Computed values

PBEsol on HSE06 geometries gives a pair made of a vacancy on the O sublattice and a vacancy on the O sublattice (VO–VO) in A-La₂O₃ (charge -2, spin 1, on the O site with 6 La at a mean 2.73 Å and the O site with 4 La at a mean 2.39 Å, about Cs symmetry, nucleus: La with 5 O at 2.35 to 2.88 Å, 3.81 Å from the atom with the most spin, mean of 2 alike) (remark: hardly checked against measurements for such a metal; the orbital term is left out, and may be large; the isotropic part lacks core polarization) an A_iso(¹³⁹La) of 3.50 MHz and an axial component T of the ¹³⁹La A-tensor (A∥ = a_iso + 2T) of 7.30 MHz.

r2SCAN predicts that a Zn atom (bonded to 4 O; 3.11 Å from the defect) at interstitial H (charge -1; as a hydroxyl; nearest metals Ga at 2.4 Å, In at 2.5 Å, Zn at 2.6 Å, In at 2.7 Å and Zn at 2.7 Å) in amorphous InGaZnO₄ quenched at 270 K/ps (remark: not checked against measurements; a learned potential made the glass; it may ionize in a larger cell; metals trap two of the electrons, and in HSE06 such forms are almost never as stable as charge +1; includes a lasting rearrangement of the glass; without the cell's charged background, about 0.2 eV higher per unit of positive charge; with the core hole its sign may differ) has an initial-state Zn 1s core-level binding energy shift relative to the Zn average in the defect-free film of 0.13 eV and a Zn 1s binding energy shift without final-state effects, relative to the same atom in the absence of the defect of 0.20 eV.

r2SCAN+rVV10 predicts that Hf₀.₅Zr₀.₅O₂ with the monoclinic P21/c structure, Al acceptors on 6.25% of the cation sublattice, O-site vacancies (1.56%) providing charge compensation (clamped to the polar phase's (001) plane at -1% biaxial strain, in its own lowest orientation, one quasi-random Hf15Zr15Al2O63 cell) has a mass density of 7.845 g/cm3 and an effective IR-active phonon frequency of 355 cm-1.

rev-vdW-DF2 gives an adlayer of hfac on Ir(211) (1.82 nm² cell, hfac: hexafluoroacetylacetonate) (remark: not checked against measurements) a coverage-dependent average formation energy per adsorbate, θ = 0.5 nm⁻², relative to H₂O, CH₄, HF and H₂ in the gas phase of 7.69 eV, a coverage-dependent average formation energy per adsorbate, θ = 1.1 nm⁻², relative to H₂O, CH₄, HF and H₂ in the gas phase of 7.65 eV, a coverage-dependent average formation energy per adsorbate, θ = 1.6 nm⁻², relative to H₂O, CH₄, HF and H₂ in the gas phase of 7.81 eV, a coverage-dependent average formation energy per adsorbate, θ = 2.2 nm⁻², relative to H₂O, CH₄, HF and H₂ in the gas phase of 7.97 eV and a coverage-dependent average formation energy per adsorbate, θ = 2.7 nm⁻², relative to H₂O, CH₄, HF and H₂ in the gas phase of 8.36 eV.

r2SCAN predicts that an In atom (bonded to 4 O; to 6 O without the defect; 2.59 Å from the defect) at an O vacancy (charge 0; the missing O was bonded to 3 In and 2 Zn; nearest metals In at 1.5 Å, Zn at 2.2 Å, Zn at 2.3 Å, In at 2.6 Å and In at 2.6 Å) in amorphous In-Zn oxide (In:Zn = 1:5) (remark: not checked against measurements; a learned potential made the glass; with the core hole its sign may differ) has an initial-state In 1s core-level binding energy shift relative to the In average in the defect-free film of 0.55 eV and an In 1s binding energy shift without final-state effects, relative to the same atom in the absence of the defect of 0.74 eV.

DD-PBE0 predicts that interstitial O₂ in amorphous In-Zn-O (In:Zn = 5:1) (at a site beside a void where it rests at charge 0 as a triplet O2 molecule, with O bonded to In at 2.64 Å, and O bonded to In at 2.47 Å) (remark: a learned potential made the glass; not checked against measurements, and a related check on crystals missed; one site in one model; includes a lasting rearrangement of the glass) has a (2-/0) level's depth below the conduction band minimum of 0.51 eV and a (2-/-) level's depth below the conduction band minimum of 0.18 eV.

r2SCAN with half a core hole gives an O atom (neighbours Zn at 1.99 Å (which has 4 O), Ga at 2.10 Å (6 O), In at 2.16 Å (6 O), In at 2.23 Å (5 O)) in amorphous mixed oxide of indium, gallium and zinc in the atomic proportions 4:1:1 (defect-free, quenched sample 4, 1 eV broadening, energy scale calibrated to ZnO's measured peak) (remark: such values missed their lab check; a learned potential made the glass) an oxygen K-edge photoabsorption onset (defined by σ reaching 0.25 Mb) of 531.60 eV, an O K-edge absorption centroid position in the 528–548 eV window of 538.37 eV, a photon energy of the 1st of 2 absorption maxima at the oxygen K edge of 534.8 eV and a photon energy of O K-edge absorption peak 2 of 2 of 539.8 eV.

PBEsol gives a (110) superlattice of rutile TiO2 and GeO2 (2 and 1 cation planes in turn, stress-free, space group Cmmm, the ideal rutile cell's axes a ≤ b, single domain at 0 K and fixed strain) (remark: the same calculation in r2SCAN+rVV10 missed its lab check; undoped rutile TiO2 comes out much too soft) a dielectric constant perpendicular to the layers from a finite difference between ±1 MV/cm of 42.8, an induced polarization P_ind (1 MV/cm, E ⊥ layers) of 3.70 μC/cm² and a stored energy density at an out-of-plane field of 1 MV/cm of 1.84 J/cm³.

rev-vdW-DF2 on r2SCAN+rVV10 geometries predicts that one CH4 molecule in hydrogenated amorphous silicon, with 10% H (modelled as H12Si108) (at one cell's bottleneck, in a ring of 9 Si atoms, centred 1.64 Å from the nearest atom of the undisturbed glass, closest contact H to H 1.96 Å) (remark: not checked against measurements; a learned potential made the glass; bonds of the glass change; a lower path may be missing) has a gas permeation barrier, taken as the maximum insertion energy along the easiest path through the glass with respect to the free gas of 5.40 eV and an activation energy for diffusion, from the most stable site to the top of the easiest path through the glass of 5.33 eV.

DD-PBE0 on HSE06 geometries gives a vacancy of Si in ZrSiO4 (I41/amd) (charge -3, spin 1/2, about Cs symmetry, nucleus: Zr with 8 O at 2.06 to 2.27 Å, 2.06 Å from the atom with the most spin) (remark: this charge is never the stable one; the sign means little, as η is near 1) a ⁹¹Zr nuclear quadrupole coupling constant (NQCC) of 26.8 MHz.

B2GP-PLYP-D3(BJ)//ωB97X-D3(BJ) gives gaseous CF3CH2OH (name: 2,2,2-trifluoroethanol) (remark: not checked against measurements; the ion is at best metastable) an EA (adiabatic, anion made up of loosely associated fragments) of -0.17 eV and a vertical electron detachment energy of the weakly bound anionic fragment complex of 4.94 eV.

r2SCAN predicts that Si at the bcc W Σ5 (210)[001] symmetric tilt GB (substituting on the most compressed W site, one solute atom per 0.90 nm²) (remark: this method missed its lab check) has a segregation energy ΔE_seg from a bulk W substitutional site (negative if bound) of -0.82 eV.

HSE06 ΔSCF on r2SCAN+rVV10 geometries predicts that an N atom (in C6H16HfN2; bonded to 2 C and Hf, and to Si of the surface) of reacted Hf(NEtMe)4 (split into C6H16HfN2 (on O and Si) and 2 × C3H8N (on Si)) on amorphous SiO₂ after drying, with 1.4 free OH/nm² and exposed, strained Si centers (coverage 0.69 per nm²) (remark: its lab check passed, but had no case like this; one small patch, and a learned potential made the glass; the surface is metastable, as it has a lower form; other products may be lower) has an E_B(N 1s) (adsorbate-free surface E_vac = 0, calibrated to one experimental line) of 404.64 eV.

harmonic transition-state theory on optB88-vdW//rev-vdW-DF2 gives the elementary step CHCH₂OH* + O* → CCH₂OH* + OH* on Ru(0001) (remark: the same calculation in rev-vdW-DF2 missed its lab check on barriers) a log10 of the forward rate coefficient in s⁻¹ per surface site at 200 °C, for unit coverages of the reactants of -1.9, a log10 of the forward rate coefficient in s⁻¹ per surface site at 300 °C, for unit coverages of the reactants of 0.8, a log10 of the forward rate coefficient in s⁻¹ per surface site at 400 °C, for unit coverages of the reactants of 2.8 and a log10(k_rev/s⁻¹) at 300 °C, per site at unit coverages of 2.7.

HSE06 gives interstitial H in amorphous In-Ga-Zn-O with an In:Ga:Zn atomic ratio of 3:1:2 (168-atom sample no. 2) (remark: a learned potential made the glass; not checked against measurements; the RPA puts such levels lower in energy) an E_c − E(+1/-1) between the ground-state sites of the two charge states (q = -1: hydride only) of -1.04 eV and a (+1/-1) charge transition level below the conduction band minimum, between the most stable site of each charge state of -0.85 eV.

r2SCAN+rVV10 predicts that the reaction Al-N + NH3 → Al-NH2 + H-N of one molecule with one Al-N bond in a-AlN (at one 1.84 Å bond picked as typical, with the attacked Al bonded to 4 N, and the leaving N to 4 Al at angles of 85°, 126° and 129° to the bond, in the product) (remark: a learned potential made the glass; other bonds change too; the attacked bond doesn't fully break) has an Al···N separation of the attacked centre and the leaving atom of 2.04 Å, an Al–N distance (attacked atom to the molecule's N) of 2.00 Å, a distance between the N of the molecule and the transferred H of 2.74 Å and a d(N_leaving–H_transferred) of 1.03 Å.

PBE0-D3(BJ)//ωB97X-D3(BJ) predicts that the gas-phase reaction e + MoBr₂(CO) → MoBr(CO) + Br⁺ + 2e (remark: not checked against measurements) has a reaction threshold energy from thermochemistry at 0 K of 14.74 eV.

r2SCAN+rVV10 predicts that an NbOI2-type monolayer of NbOBr2 (at -2% strain along the metal-oxygen chain axis with the other axis held, relaxed from a polar start) (remark: this method missed its lab check; it has no polar well) has a polar displacement of the metals along the metal-oxygen chain axis of 0.001 Å.

ωB97M-V//ωB97X-D3(BJ) predicts that the gas-phase dissociative ionization e⁻ + 1,2,4,5-C6H2F4 → C6H2F3 (SMILES Fc1[c]cc(F)c(F)c1) + F⁺ + 2 e⁻ (parent molecule: 1,2,4,5-tetrafluorobenzene) has a reaction threshold energy from thermochemistry at 0 K of 22.84 eV.

a collision-limit estimate on r2SCAN-D4//PBE0-D3(BJ) gives the gas-phase reaction Zr(NMe2)3(O2CH) → Zr(NMe2)3 + O2CH (remark: not checked against measurements; the functionals disagree widely) a log10 of the upper-bound first-order rate constant (s⁻¹) in the high-pressure limit at 200 °C of -36.6, a log10 of the upper-bound first-order rate constant (s⁻¹) in the high-pressure limit at 300 °C of -26.9 and a log10 of the upper-bound first-order rate constant (s⁻¹) in the high-pressure limit at 400 °C of -20.0.

r2SCAN on r2SCAN+rVV10 geometries gives a surface Al atom (bonded to 5 O; 1.4 Å below the adsorbate-free surface's top heavy atom) beside the adsorbed product of the step O-H* + MoF6 → O-MoF5* + HF on hydroxyl-covered (0001) face of alpha-Al₂O₃ bearing 15.3 bridged OH groups per square nanometre (coverage 0.73 per nm²) (remark: the product may have lower forms) a Bader atomic charge q(Al) in the electronic ground state of 2.50 e and a Bader charge of Al with the core hole (hole charge included) of 2.97 e.

ωB97M-V//r2SCAN+rVV10 gives Hf(MeCp)2Me(OMe) adsorbed on bare Cu2O(111) (coverage 0.81 per nm², intact) (remark: not checked against measurements; at best metastable, as a reacted form is lower in r2SCAN+rVV10) an adsorption energy, defined as E(adsorbate/surface) − E(surface) − E(free adsorbate) of -2.48 eV.

r2SCAN+rVV10 on rescaled rev-vdW-DF2 geometries predicts that P in place of one N atom 4.8 Å below the N-terminated ε-TaN(10-11) surface (remark: the same calculation in rev-vdW-DF2 missed its lab check on pure metals) has a substitution energy (P taken from gaseous PH3 minus 3/2 H2, N returned to gaseous NH3 minus 3/2 H2) of 3.27 eV.

r2SCAN+rVV10//rev-vdW-DF2 predicts that the elementary step C₂H₆* → 2CH₃* on the Mo(110) surface (remark: the same calculation in rev-vdW-DF2 missed its lab check; only an estimate, as no saddle converged) has a transition-state energy relative to the adsorbed reactant of 1.10 eV and an apparent activation barrier, referenced to the gas-phase reactant of 0.78 eV.

HSE06 on r2SCAN+rVV10 geometries gives the 180° domain wall on (100) in polar orthorhombic (Pca21) HfO2 (with the tetragonal pattern reversed and the polar layers in register, at -2% biaxial strain across the polar axis) (remark: not checked against measurements) a calculated energy band gap (of a single domain, on the supercell's k-mesh) of 6.10 eV, a calculated energy band gap (with the walls, on the supercell's k-mesh) of 5.89 eV, a VBM position relative to the single-domain VBM of 0.13 eV and a CBM relative to the single-domain CBM of -0.09 eV.

r2SCAN predicts that Li/Hf co-substituted wurtzite GaN with cation-site fractions of 2.08% Li and 4.17% Hf (stress-free, one quasi-random Ga45Hf2LiN48 cell) (remark: not checked against measurements) has an a-axis length of 3.202 Å and a lattice parameter c of 5.194 Å.

ωB97M-V/SMD//B3LYP-D4 gives F⁻-mediated splitting of Si(GeH₃)F₂-GeH₃ (SiGe model cluster) at its Si–Ge bond under aqueous conditions (3 further explicit waters, etchant at 1 mol/L, associative path) (remark: this method missed its lab check; no saddle was found, so a constrained structure stands in for it) a Gibbs free energy change at 25 °C from the separated reactants to transition state 1 (Si-F bond-forming step) of 31.5 kJ mol⁻¹.

r2SCAN+rVV10//rev-vdW-DF2 gives the BC(a) → B(a) + C(a) step on the TaSi₂(101̄2) slab terminated by Si (remark: not checked against measurements; the surface itself rearranges) a reaction energy for separately adsorbed reactants and products of 0.54 eV.

RPBE//rev-vdW-DF2 gives SiF₂N(CH₃)₂* dissociation to N(CH₃)₂* and SiF₂* on the silicon-terminated (021) surface of C49-phase TiSi₂ (a < c < b setting) (remark: not checked against measurements) a reaction energy for separately adsorbed reactants and products of -0.31 eV.

RPBE//r2SCAN+rVV10 gives the reaction NH2* + H* → NH3(g) (recombinative desorption) at two neighbouring top atoms (Ga-NH2 and Ga-H) on (0001) surface of GaN with hydrogen coverage outside the reaction site and a single magnesium atom in the nearest like top-layer position not bonded to that site (H on three top atoms in four, 1.05 nm² cell) (remark: not checked against measurements; the surface rearranged as it relaxed) a reaction energy including product desorption of 0.02 eV, a reaction energy to the adsorbed products, before desorption of -0.76 eV and an E_des of the gaseous product of 0.78 eV.

DD-RSH-CAM predicts that a La dopant on an Al site (LaAl) in zinc-blende AlAs (remark: less sure for a partly filled d or f shell) has a (0/+) level relative to the valence band maximum of 0.50 eV and a (0/+) level's depth below the conduction band minimum of 1.74 eV.

transition-state theory on HSE06-D3(BJ)//r2SCAN+rVV10 gives the etch step (*Si)(*SiH)SiF2 + HF(g) → (*SiH)SiF3 + *SiH (HF breaking the Si-Si back bond; once the site has reacted with 1 HF) on hydrogen-terminated silicon (110) with one Si-H bond per top-layer atom (1.25 nm² cell) (remark: r2SCAN+rVV10 missed its lab check on barriers; a higher saddle may lie on the way) a decadic logarithm of the barrier-crossing frequency per vacant site in s⁻¹ from the gas at 1 Torr and 25 °C of -15.8, a decadic logarithm of the barrier-crossing frequency per vacant site in s⁻¹ from the gas at 1 Torr and 250 °C of -7.9, a decadic logarithm of the barrier-crossing frequency per vacant site in s⁻¹ from the gas at 1 Torr and 600 °C of -3.6, a common logarithm of the rate coefficient in s⁻¹ for crossing the barrier from the adsorbed state at 25 °C of -10.2 and a common logarithm of the rate coefficient in s⁻¹ for crossing the barrier from the adsorbed state at 250 °C of -0.9.